SOGGA11 run on YHfTaO6 (P-31c) finished: lowest Γ-point phonon frequency excluding acoustic modes (imaginary reported as negative) = 66.60 cm⁻¹
PET-OMat-S (machine-learned potential) run on Na2InAlS4 (I-4) finished: lowest Γ-point phonon frequency excluding acoustic modes (imaginary reported as negative) = 84.97 cm⁻¹
SevenNet-l3i5 (machine-learned potential) run on RbScSSe (R3m) finished: lowest Γ-point phonon frequency excluding acoustic modes (imaginary reported as negative) = 73.51 cm⁻¹
PET-OMat-S (machine-learned potential) run on SrCa3Zn2N2As2 (Pm) finished: lowest Γ-point phonon frequency excluding acoustic modes (imaginary reported as negative) = 68.43 cm⁻¹
optB88-vdW run on palladium monotelluride (PdTe) (Fm-3m), ε_biax = +1.5% in the (001) plane finished: lowest Γ-point phonon frequency excluding acoustic modes (imaginary reported as negative) = 115.2 cm⁻¹
PET-OMat-S (machine-learned potential) run on Pb2Sn2MgTe5 (R3m) finished: lowest Γ-point phonon frequency excluding acoustic modes (imaginary reported as negative) = 27.14 cm⁻¹
PET-OMat-S (machine-learned potential) run on Pd2Au2Al (I4/mmm) finished: lowest Γ-point phonon frequency excluding acoustic modes (imaginary reported as negative) = 63.75 cm⁻¹
PET-OMAD-S (machine-learned potential) run on Cs3Rb2AuSbP (R3m) finished: lowest Γ-point phonon frequency excluding acoustic modes (imaginary reported as negative) = 31.87 cm⁻¹
PET-OMat-S (machine-learned potential) run on Pd2Co8Ni (C2/m) finished: lowest Γ-point phonon frequency excluding acoustic modes (imaginary reported as negative) = 117.4 cm⁻¹
PET-OMAD-S (machine-learned potential) run on ZrNbSi2P2 (P4mm) finished: lowest Γ-point phonon frequency excluding acoustic modes (imaginary reported as negative) = 124.4 cm⁻¹
HSE06+D3(BJ) run on C4H10F4GeS2 (P2_1/c) finished: lowest Γ-point phonon frequency excluding acoustic modes (imaginary reported as negative) = 18.60 cm⁻¹
HSE06 run on MnFe4Al3 (P4/mmm) (remark: doubtful: it relaxed to a cell whose proportions differ from the given one's by over 8%) finished: lowest Γ-point phonon frequency excluding acoustic modes (imaginary reported as negative) = 94.28 cm⁻¹
PET-OMAD-S (machine-learned potential) run on Ta2NbW2Al4 (C2/m) finished: lowest Γ-point phonon frequency excluding acoustic modes (imaginary reported as negative) = 93.55 cm⁻¹
PBEsol run on B2Al2NP3 (P3m1) finished: lowest Γ-point phonon frequency excluding acoustic modes (imaginary reported as negative) = 81.16 cm⁻¹
SevenNet-l3i5 (machine-learned potential) run on TcPdO4 (P2_1/c) finished: lowest Γ-point phonon frequency excluding acoustic modes (imaginary reported as negative) = 99.05 cm⁻¹
MACE-MPA-0 (machine-learned potential) run on Ni3Al4 (R-3m) finished: lowest Γ-point phonon frequency excluding acoustic modes (imaginary reported as negative) = 123.5 cm⁻¹
PET-MAD-S 1.6 (machine-learned potential) run on FrRb2NbTe4 (I-42m) finished: lowest Γ-point phonon frequency excluding acoustic modes (imaginary reported as negative) = 27.95 cm⁻¹
PBEsol run on Sc3ZrAu2 (P4/mmm) finished: lowest Γ-point phonon frequency excluding acoustic modes (imaginary reported as negative) = 56.81 cm⁻¹
PBEsol run on Li2PdS2 (Cmc2_1) finished: lowest Γ-point phonon frequency excluding acoustic modes (imaginary reported as negative) = 42.80 cm⁻¹
PBEsol run on Ta6IrRh (Pm-3) finished: lowest Γ-point phonon frequency excluding acoustic modes (imaginary reported as negative) = 91.82 cm⁻¹
PBEsol run on TiIr2Ga (I4/mmm) finished: lowest Γ-point phonon frequency excluding acoustic modes (imaginary reported as negative) = 117.3 cm⁻¹
SevenNet-l3i5 (machine-learned potential) run on Pd4CdO8 (R-3m) finished: lowest Γ-point phonon frequency excluding acoustic modes (imaginary reported as negative) = 32.59 cm⁻¹
PET-MAD-S 1.6 (machine-learned potential) run on Y2P (P4/nmm) finished: lowest Γ-point phonon frequency excluding acoustic modes (imaginary reported as negative) = 113.5 cm⁻¹
PET-OMAD-S (machine-learned potential) run on Pd5Hg (P4/mmm) finished: lowest Γ-point phonon frequency excluding acoustic modes (imaginary reported as negative) = 66.42 cm⁻¹